Simulation summary

| Crystal | Case | Functional | Remark | net number of Pt atoms deposited per unit area per cycle at 200 °C [atoms/nm²] | net number of Si atoms deposited per unit area per cycle at 200 °C [atoms/nm²] |
|---|---|---|---|---|---|
| PtSi deposition on the Si-terminated (011) face of PtSi (indexed with b < a < c) by thermal ALD with successive exposures to PtF6 and SiH3CH3 | doses: 10 Pa for 2 s then 100 Pa for 10 s, with 5 s purges | a mean-field microkinetic model on RPBE//rev-vdW-DF2 (worse than guessing on published processes) | this model missed its lab check; some by-products' volatility is assumed; saturation is unsure, as dense layers rebuild the surface; no growth of PtSi; that may be false, as this functional puts deposition too far uphill | 0.00 | 0.00 |